First-principles data

[HSE06 on r²SCAN geometries] low-density a-InGaZnO4 model with ρ = 4.75 g·cm⁻³, O atom (bonded to 2 In and 2 Zn; 2.98 Å from the defect) at an O vacancy holding two H (charge 0; as two H on metals; the missing O was bonded to 2 In, 1 Ga and 1 Zn; nearest metals Zn at 2.0 Å, Ga at 2.4 Å, In at 2.5 Å, In at 2.5 Å and Ga at 3.3 Å) (remark: such values missed their lab check; a learned potential made the glass): quadrupole coupling C_Q of ¹⁷O = 3.16 MHz